Calculated properties

* PdNi (space group Pm-3m): r2SCAN+rVV10 N(E) within ~0.2 eV of EF 0.929 states/eV per atom, Fermi velocity averaged over the Fermi surface 4.344 10⁵ m/s, degree of spin polarisation around EF -76.24 %, maximum site-projected spin moment 0.944 Bohr magnetons
* SrCu₂GeSi (space group I4mm): HSE N(E) within ~0.2 eV of EF 0.274 states/eV per atom